Computed values

Ga4PAs2Sb (space group Pm, no. 6) by r2SCAN meta-GGA => theoretical smallest direct gap 0.261 eV
Ga2Te5 (space group I4/m, no. 87) by r2SCAN+D4 => lowest optical phonon at the zone centre (negative if imaginary) 66.67 cm⁻¹
Ag2Cu3Al3 (space group P-6m2, no. 187) by SevenNet-l3i5 (machine-learned potential) => lowest optical phonon at the zone centre (negative if imaginary) -110.4 cm⁻¹
Zr6Fe8Cu15 (space group Fm-3m, no. 225) by DFT (PBE) => volume 14.1 Å³ per atom